Calculated properties

GaAs (F-43m) with P on 3.12% of the As sites (6.9×10²⁰ cm⁻³), periodic array of neutral dopants, at the undoped r2SCAN lattice, no spin-orbit coupling by r2SCAN (remark: not checked against measurements) → number of free carriers per dopant in the host's bands 0.00